MgZnSe2(110) surface (I-42d, #122)
functional: r2SCAN
ionization energy: 6.25 eV

beta-lithium metatitanate(11-3) surface (C2/c, #15)
functional: r2SCAN+rVV10
surface energy: 1.28 J/m2